[r²SCAN] monoclinic Y₄Rh₂In₅ [P2/m, monoclinic]: plasma frequency = 3.82 eV, rms Fermi velocity ⟨v_F²⟩^(1/2) = 5.03 ×10⁵ m/s, electrical resistivity times electron MFP = 18.5 ×10⁻¹⁶ Ω m², lowest free-carrier plasma energy = 3.04 eV, largest intraband plasma frequency = 4.67 eV, ρ0λ along the best axis = 13.8 ×10⁻¹⁶ Ω m²